Calculated properties

| crystal | symmetry | theory | result |
|---|---|---|---|
| Ca2RhCu | P21/m, monoclinic | r²SCAN | free-carrier plasma energy without interband screening 2.69 eV; lowest bare plasma energy over all polarisations 2.28 eV; lowest plasmon excitation energy 8.34 eV; plasmonic FOM (−Re ε/Im ε) at 633 nm 0.16; solar absorptance α_s (opaque) 46 %; visible light transmittance of a 10 nm film 34 % |
| La3YMg4 | P4/mmm, tetragonal | r²SCAN | free-carrier plasma energy without interband screening 2.68 eV; lowest bare plasma energy over all polarisations 2.01 eV; lowest plasmon excitation energy 10.58 eV; plasmonic FOM (−Re ε/Im ε) at 633 nm 0.51; solar absorptance α_s (opaque) 39 %; visible light transmittance of a 10 nm film 30 % |
| Ti3Rh4Zn | R-3m, rhombohedral | r²SCAN | free-carrier plasma energy without interband screening 3.42 eV; lowest bare plasma energy over all polarisations 3.22 eV; lowest plasmon excitation energy 12.58 eV; solar absorptance α_s (opaque) 48 %; visible light transmittance of a 10 nm film 21 %; width of the hyperbolic frequency range 0.00 eV |
| PdAuBi4 | I4/mcm | r2SCAN+rVV10 | free-carrier plasma energy without interband screening 4.34 eV; lowest plasmon excitation energy 12.18 eV; plasmonic FOM (−Re ε/Im ε) at 633 nm 0.25; solar absorptance α_s (opaque) 32 %; visible light transmittance of a 10 nm film 15 %; width of the hyperbolic frequency range 0.00 eV |
| Ni3Rh2 | R-3m, rhombohedral | r²SCAN | free-carrier plasma energy without interband screening 6.82 eV; lowest bare plasma energy over all polarisations 5.70 eV; plasmonic FOM (−Re ε/Im ε) at 633 nm 0.69; solar absorptance α_s (opaque) 23 %; visible light transmittance of a 10 nm film 14 %; width of the hyperbolic frequency range 0.00 eV |
| MgRh4B4 | P42/nmc, tetragonal | r²SCAN | free-carrier plasma energy without interband screening 3.79 eV; lowest bare plasma energy over all polarisations 3.66 eV; lowest plasmon excitation energy 22.13 eV; solar absorptance α_s (opaque) 46 %; visible light transmittance of a 10 nm film 21 %; width of the hyperbolic frequency range 0.00 eV |
| SrGe | Cmcm, orthorhombic | r²SCAN | free-carrier plasma energy without interband screening 2.18 eV; lowest bare plasma energy over all polarisations 1.45 eV; lowest plasmon excitation energy 12.19 eV; solar absorptance α_s (opaque) 62 %; visible light transmittance of a 10 nm film 33 %; width of the hyperbolic frequency range 0.14 eV |
| Ca3PdPt8 | R-3m | r²SCAN | free-carrier plasma energy without interband screening 3.60 eV; lowest bare plasma energy over all polarisations 2.42 eV; plasmonic FOM (−Re ε/Im ε) at 633 nm 0.47; solar absorptance α_s (opaque) 35 %; visible light transmittance of a 10 nm film 23 %; width of the hyperbolic frequency range 0.00 eV |